| Formula | Symmetry | Functional | Real permittivity ε′ at 633 nm | Im(ε) at 633 nm |
|---|---|---|---|---|
| CaLa₄Sn₁₅ | P4/mmm, no. 123 | r²SCAN | -19 | 22 |
| InGaSn5 | P4/mmm | r²SCAN | -41 | 27 |